First-principles data

formula  case  method  remark  result
unsaturated Si bond with three Si back-bonds near the SiO2/Si0.75Ge0.25(001) interface, Si0.75Ge0.25 being strained to Si  0.8 Å into the Si0.75Ge0.25 from interface 2, total charge +1, reaction: Si-H → bare Si + H in a nearby bond  DFT-r2SCAN  one path at one site in one model; the same calculation in HSE06 missed its lab check  energy of the transition state relative to the neutral passivated site alone and a hole at the valence edge of Si0.75Ge0.25 2.58 eV
Si DB (back bonds: 2 Ge, 1 O) near the HfO2/SiO2/Si0.75Ge0.25(001) interface (Si0.75Ge0.25 pseudomorphic to Si)  0.4 Å into the Si0.75Ge0.25 from interface 4, the lower (001) face of Si0.75Ge0.25 against SiO2, total charge +1, reaction: Si-H → bare Si + H in a nearby bond  HISS  one path at one site in one model; the same calculation in HSE06 missed its lab check  energy of the transition state relative to the neutral passivated site alone and a hole at the valence edge of Si0.75Ge0.25 2.95 eV; energy of the final state relative to the neutral passivated site alone and a hole at the valence edge of Si0.75Ge0.25 1.82 eV